DFT results

PET-MAD-S 1.6+D3(BJ) (machine-learned potential) predicts that antimony on the selenium site (SbSe) (site 2 of 2) in Mo1 S1 Se1 (space group P-6m2) (1 in every 12 substituted) has an energy of substitution of 1.5 eV.
DFT-PBEsol gives manganese on the cobalt site (MnCo) in Al2 Co1 Pt1 (space group P4/mmm) (1 in every 8 substituted) an energy of substitution of 0.6 eV.
PBE+D3(BJ) gives As substituting for S (site 4 of 4) in TaMo3S8 (space group P-6m2) (1 in 24) an energy of substitution of 1.9 eV.
DFT-PBEsol gives chromium on the tin site (CrSn) in kesterite Cu2ZnSnS4 (1 in every 4 substituted) an energy of substitution of 0.1 eV.
DFT (LDA) predicts that iron on the zinc site (FeZn) in Li2 Se4 Sn1 Zn1 (space group I-4) (1 in every 4 substituted) (remark: doubtful: it includes the strain energy of another functional's geometry) has an energy of substitution of 1.5 eV.
DFT-r2SCAN predicts that indium on the zinc site (InZn) (next to 1 S and 3 Se) in S1 Se1 Zn2 (space group P3m1) (1 in every 18 substituted) (remark: doubtful) has an energy of substitution of 1.9 eV.
WC predicts that As substituting for Se in WMo3Se2Te6 (space group Imm2) (1 in 4) (remark: doubtful: it includes the strain energy of another functional's geometry) has an energy of substitution of 1.3 eV.
PET-OMat-S (machine-learned potential) predicts that zinc on the gallium site (ZnGa) in Al2 Ga1 In1 N4 (space group P-42m) ((001)-oriented, in-plane biaxial strain of +1%, 1 of 4 sites doped) has an energy of substitution of 1.7 eV.
revPBE+D3(BJ) gives germanium on the antimony site (GeSb) in Cu1 Sb1 Sr1 (space group P63/mmc) (1 in every 8 substituted) (remark: doubtful: it includes the strain energy of another functional's geometry) an energy of substitution of 0.7 eV.
PET-OMat-S (machine-learned potential) gives silicon on the indium site (SiIn) (site 2 of 3) in Ga1 In3 O6 (space group R3) (1 in every 12 substituted) an energy of substitution of -1.8 eV.
MACE-MPA-0 (machine-learned potential) gives Sn substituting for In in InN (space group F-43m) (1 in 16) an energy of substitution of 0.3 eV.
DFT-PBEsol gives hafnium on the vanadium site (Hf_V) in Lu1 S4 V1 (space group I41/amd) (1 in every 6 substituted) an energy of substitution of -0.2 eV.